Task: estimate the r2SCAN-D4/SMD//B3LYP-D4 result for the GeH(GeH3)(SiH3)-GeH3/OH⁻ etch reaction (SiGe cluster model, Ge-Ge bond breaking, aqueous) (3 extra explicit H2O, [etchant] = 1 M, direct route, no adduct) (remark: this method missed its lab check).
Answer: ΔG(separated reactants → reactant complex) at 25 °C 26.8 kJ/mol, Gibbs free energy of TS1 (Ge–O formation, Ge–Ge cleavage and H transfer) relative to the separated reactants at 25 °C 88.4 kJ/mol, intermediate free energy referenced to the free reactants (bond broken, entering group bonded to the centre, 25 °C) 89.1 kJ/mol, relative free energy of the second transition structure (H transfer) at 25 °C, with the sum of the isolated reactants set to zero 99.9 kJ/mol and ΔGPC relative to isolated reactants (T = 25 °C) 44.1 kJ/mol